Computed values

formula & symmetry & system & functional & distance between C and its nearest neighbor N in the -3 charge state [Å] & displacement of C from the lattice site in charge state -3 [Å] \\
\hline
Al7BN8 & #8 & carbon replacing boron (CB), ordered alloy & DD-RSH-CAM & 1.59 & 0.98 \\